compound, case, functional, remark, quadrupole coupling C_Q of ¹⁷O [MHz]
amorphous indium-gallium oxide (1:2 In:Ga), "O atom (bonded to 1 In and 2 Ga; 3.27 Å from the defect) at interstitial H (charge -1; as H on metal; nearest metals Ga at 1.5 Å, Ga at 2.2 Å, Ga at 2.8 Å, Ga at 3.1 Å and Ga at 3.7 Å)", LAK on r2SCAN geometries, such values missed their lab check; a learned potential made the glass; usually not the lowest form at this charge; includes a lasting rearrangement of the glass, -5.34